First-principles data

HISS gives an O vacancy with added NH near the interface of SiO2 on Si0.5Ge0.5(001) strained to Si (Si0.5Ge0.5 side of interface 1, d = 0.3 Å) (remark: one site in one model; one charge is only metastable; the passivant doesn't stay bonded at the defect; its rebonding leaves an atom further out short of a bond; the same calculation in HSE06 missed its lab check) a transition level above valence band of Si0.5Ge0.5 (0/-1) of 3.76 eV and a transition level above valence band of Si0.5Ge0.5 (0/-2) of 2.35 eV.